Calculated properties

1. ordered NbAs0.5P1.5 in No. 8: DFT (PBEsol) average distance between As and its 6 nearest neighbours 2.622 Å, average distance between P and its 6 nearest neighbours 2.620 Å